CrAl in P4/nmm, #129, (110) face, d_slab = 12.6 Å by r2SCAN → WF 4.67 eV
SrZnSn₂ in P2₁/m, #11, (010) face, d_slab = 4.5 Å by r2SCAN → WF 4.08 eV
Nb₃ReSe₈, Ta_Nb center (site 3 of 3) in a sheet, 1 in every 9 substituted by PBEsol → WF 5.31 eV
Y₃NiIn₂Ga₃ in P6̄2m, #189, (101̄0) face, d_slab = 12.3 Å by BEEF-vdW → WF 3.69 eV
Sc₄FeGa in C2/c, #15, (001) face, d_slab = 10.6 Å by HSE06 → WF 3.22 eV
Sr2AlO4 in I4/mmm, (001) surface, 6.2 Å film by r2SCAN → WF 4.19 eV
AgAl₅ in P3̄m1, #164, (101̄0) face, d_slab = 5.0 Å by HSE06 → WF 4.28 eV
InAuCuBi in P3m1, (11-20) surface, 4.3 Å film by r2SCAN → WF 4.52 eV
TiIrO4 in Pmn21, (100) surface, 9.2 Å film by PBEsol → WF 5.24 eV
YRh2Sn in P63/mmc, (10-10) surface, 3.8 Å film by PBEsol → WF 3.59 eV
sodium ozonide in Imm2, #44, (010) face, d_slab = 13.5 Å by PBEsol → WF 5.38 eV
BaAu₂GaGe in P4/nmm, #129, (100) face, d_slab = 9.2 Å by LDA → WF 3.89 eV